With HSE06, we obtain for Pd on Ti's site in rutile TiO2 (space group P42/mnm) (charge -2, spin 1, about D2h symmetry, nucleus: Ti with 6 O at 1.86 to 2.00 Å, 3.57 Å from the atom with the most spin, mean of 4 alike) (remark: hardly checked against measurements for such a metal; much of the isotropic part may be the PAW potential's error; the orbital term is left out, and may be large) a ⁴⁷Ti Fermi contact term a_iso of 0.83 MHz. Calculations on an N atom (in C2H6N; bonded to 2 C, and to Hf of the surface; N-C 1.45 to 1.46 Å, N-surface Hf 2.14 Å) of the adsorbed product of the step Hf(NMe2)3* → Hf(NMe2)2* + NMe2* (earlier: Hf(NMe2)4 dissociates at its bond to NMe2) on clean m-HfO2(-111) (at a coverage of 0.76/nm²) with r²SCAN ΔSCF on r²SCAN+rVV10 geometries (remark: not checked against measurements; the product may have lower forms) yield a N 1s BE shift from N attached to 2 C and one Hf in TDMAHf vapor of -0.82 eV, an initial-state contribution to the N 1s core-level shift relative to N bonded to 2 C and Hf in gas-phase Hf(NMe2)4 of 0.26 eV and a N 1s binding-energy shift due to final-state effects, relative to nitrogen bonded to 2 C and Hf in gaseous tetrakis(dimethylamido)hafnium of -1.08 eV. With rev-vdW-DF2, we obtain for an ordered monolayer of the silanetriol C7H10O3Si (O-H* + R-Si(OH)3 → O-Si(OH)2R* + H2O, R = benzyl) on α-quartz SiO2(0001) with 9.7 geminal silanols per nm² (4.87 molecules per nm², 2 per cell) (remark: this kind of calculation missed its lab check; the silanes aren't cross-linked; includes a rearrangement of the surface) a z_max(molecules) − z_max(uncoated surface), excluding H atoms of 7.2 Å. With rev-vdW-DF2//r²SCAN+rVV10, we obtain for the reaction O-H* + Hf(NEtMe)4 → O-Hf(NEtMe)3* + HNEtMe (first ligand exchange) on chlorinated α-Al2O3(0001) (5.1 nm⁻² terminal Cl, 5.1 nm⁻² μ-OH) (surface cell area 1.37 nm²) (remark: r2SCAN+rVV10 missed its lab check on barriers; other bonds change too) an energy barrier measured from an intermediate of 1.91 eV, an apparent barrier referenced to separated reactants of 0.77 eV and an Eb,rev from an intermediate state of 2.98 eV. With RPBE on r²SCAN geometries, we obtain for a Bi(N) center in tantalum mononitride (space group P-6m2, hexagonal) (remark: not checked against measurements) a Bi impurity formation energy, referenced to bulk Bi and N2 of 12.89 eV. Calculations on the reaction Al(CH3CH(CH2)CH3)3* → Al(CH3CH(CH2)CH3)2* + CH3CH(CH2)CH3* on Al-terminated RuAl(100) precovered with 1.9 (EtCp) per nm² (1.61 nm² cell) with rev-vdW-DF2 (remark: this method missed its lab check on clean surfaces' barriers; counts from the reactant's rearranged layer; the top may be too high, as its layer is in a higher form than the reactant's; the search may have missed a lower arrangement of the layer; any barrier to entering the layer is left out) yield an energy of the activated complex relative to the reactant in the gas phase of -0.20 eV. With HSE06, we obtain for interstitial H near the interface of orthorhombic HfO2(100) on amorphous SiO2 (1.9 Å into the amorphous SiO2 from interface 1, bonded to 1 O at charge +1, bonded to 1 Si at charge -1) (remark: one site in one model; the H stays a proton, with its electrons on the stack's own atoms; its depth differs with its charge; this method missed its lab check) an effective correlation energy U (negative for negative-U behavior), charge state 0 of -3.17 eV. With DD-r²SCAN, we obtain for the N(i)–Zr(Al) complex in 2H-aluminum nitride (most stable geometry for each charge state) (remark: not checked against measurements) a relaxation volume for q = +1, EF at the VBM of 18.2 Å³, a relaxation volume ΔV_rel of the +1 charge state, Fermi energy at the conduction band edge of 25.2 Å³, a biaxial strain coefficient of the formation energy ((001) plane, tensile strain positive) in charge state +1, Fermi energy at the valence-band maximum of -409 meV/%, a strain sensitivity of the defect formation energy under [100] uniaxial tensile stress, signed minimum over orientations (q = +1, Fermi level at VBM) of -186 meV/% and a max. dE_f/dε over orientations (uniaxial stress ∥ [100], tensile ε > 0, q = +1, EF = E_VBM) of -73 meV/%. With r²SCAN ΔSCF on r²SCAN+rVV10 geometries, we obtain for a C atom (in C12H30HfN3; bonded to 2 H, N and C; one of 6 alike) of reacted Hf(NEt2)4 (split into C12H30HfN3 (on O) and C4H10N (on Mo)) on 0.5 ML O(3-fold hollow)/Mo(110)-(2×1) (at a coverage of 0.55/nm²) (remark: its lab check passed, but had no case like this; other products may be lower) an EB(C 1s) (EF = 0, calibrated to one experimental line) of 285.46 eV. With r²SCAN ΔSCF, we obtain for a Ga atom (with a share of the trapped electrons; neighbours O at 1.89, 1.95 and 1.98 Å; nearest metal Ga at 2.64 Å; 1.38 Å from the defect) at an O vacancy (charge 0; the missing O was bonded to 3 Ga; nearest metals Ga at 1.4 Å, Ga at 1.5 Å, Ga at 2.8 Å, Ga at 3.4 Å and Ga at 3.6 Å) in Ga-Zn-O in the amorphous phase (Ga:Zn at. ratio 2:1) (remark: not checked against measurements; a learned potential made the glass; includes a lasting rearrangement of the glass) a Ga 2p BE shift vs. mean Ga BE of the defect-free film of -0.12 eV. Calculations on interstitial B in W (space group Pm-3n) (most stable site, B next to 7 W) with r²SCAN yield a shortest boron-tungsten distance of 1.98 Å and a B offset from the nearest ideal W position of 1.56 Å. With DD-r²SCAN, we obtain for a H(i) center in zincblende aluminum arsenide (space group F-43m, cubic) (overall spin moment 1 μB when the defect charge is 0, 0 μB when it is -1) (remark: one charge is never the lowest (negative U)) a (-/0) charge transition level above the VBM of 0.60 eV and a (-/0) charge transition level below the CBM of 1.75 eV.